Calculated properties

Bi3B5O12 (Pnma) was studied in HSE06, where its mean conduction-band effective mass parallel to the layers from HSE06 equals 1.671 m0.